Q: What does r²SCAN give for orthorhombic Zr2Ag2Al intermetallic in Cmmm, no. 65?
A: The width of hyperbolic range is 0.00 eV and the mean interband ε2 from 800 to 2500 nm is 35.

Q: What does r²SCAN give for tetragonal scandium hafnium silver nitride (ScHf2AgN) in P4/mmm, no. 123?
A: The mean Bader basin volume (Sc) is 11.1 Å³, the mean Bader basin volume (Hf) is 16.1 Å³, the mean Bader basin volume (Ag) is 29.4 Å³ and the mean Bader basin volume (N) is 12.5 Å³.